Computed values

| Formula | Theory | Remark | Scatter (standard deviation) over sites of the occupied Kohn-Sham level of H, q = -1 [eV] |
|---|---|---|---|
| interstitial H in non-crystalline In-Zn oxide of metal ratio In:Zn = 1:5 | DD-PBE0 | a learned potential made the glass; leaves out levels buried in the valence band | 0.22 |
| a-InGaZnO4 (cooled at 3 K/ps) with interstitial H | HSE06 (relaxed in HSE06) | a learned potential made the glass; probably too shallow; leaves out levels buried in the valence band | 0.17 |
| interstitial H in non-crystalline Ga-Zn oxide of metal ratio Ga:Zn = 1:2 | HISS | a learned potential made the glass; leaves out levels buried in the valence band | 0.29 |